Computed values

MgZnBiSbN4 (I-4m2) was studied in revPBE, where its calculated E$_{gap}$ equals 0.00 eV. Experiment gives Y2O3 (Ia-3) a band gap of 5.6 eV (approximate value). Within r²SCAN, Y$_2$O$_3$ (P2$_1$/m) is found to have a calculated E$_{gap}$ of 3.34 eV.